1. 4H-silicon carbide, S_C-Va_C complex, 4H polytype, charge +1, spin 1/2, on the hexagonal site of C and the quasi-cubic site of C, about Cs symmetry: r²SCAN on HSE06 geometries net spin on all the C atoms 0.36 electrons, net spin on all the S atoms 0.00 electrons, net spin on all the Si atoms 0.64 electrons
2. diamond (carbon), S_C-C_i complex, charge +1, spin 1/2, about C1 symmetry: HSE net spin on all the C atoms 0.99 electrons, net spin on all the S atoms 0.01 electrons